DFT results

Crystal, Symmetry, System, Theory, Remark, Result
orthorhombic Mo5Ta, "Cmmm, no. 65", -, GGA-PBEsol, -, density of states within about 0.2 eV of the Fermi energy 0.516 states/eV per atom
Ni2In-type calcium hydride, -, relaxed from Cmcm, SCAN+rVV10, -, total energy with respect to the Pnma structure 57.58 meV per atom
hexagonal TiHfNS, "P63mc, no. 186", -, MACE-MPA-0 (machine-learned potential), -, polycrystalline shear modulus in the Voigt-Reuss-Hill approximation 88.60 GPa; Young's modulus (Voigt–Reuss–Hill average) 220.8 GPa; c11 260.2 GPa; c12 76.12 GPa; c13 95.83 GPa; c33 247.1 GPa
hexagonal ZnInV4C2, "P-6m2, no. 187", -, r²SCAN, -, density of states within about 0.2 eV of the Fermi energy 0.496 states/eV per atom
rhombohedral Ga2Cd2O5, "R3m, no. 160", constrained to the Cd2In2O5 lattice, SCAN+rVV10, doubtful: the gap is so narrow that the bands may be crossed or inverted, theoretical direct band gap 0.202 eV
cubic AlNiGe, "F-43m, no. 216", at 16 GPa, r²SCAN, -, density of states within about 0.2 eV of the Fermi energy 0.303 states/eV per atom; average vF 9.619 10⁵ m/s
Mn3HgTe4, P1, -1.5% uniaxial strain along [010], HSE12s, -, mean atomic volume 34 A^3/atom
rhombohedral SrSbH, "R3m, no. 160", -, rMGGAC, -, electron effective mass 0.36 m_0